Calculated properties

SC16 GaAs, Ga-site Zn, 1 of 16 replaced / DFT-PBEsol / calculated energy separation between the highest filled and lowest empty states 0.000 eV
tetragonal Mg2CdHgSe4 (#121) / DFT-r2SCAN / ΔEf -0.98 eV atom⁻¹
Co2Se3, thin (0001)-oriented layer, thickness ~10 Å, Fe replacing the outermost Co atoms / DFT-PBEsol / net magnetic moment μ 0.11 μB/atom
rhombohedral In5Al3As4Sb4 (#160) / DFT-r2SCAN / lattice parameter a 4.372 Å / cell parameter along the c axis 85.81 Å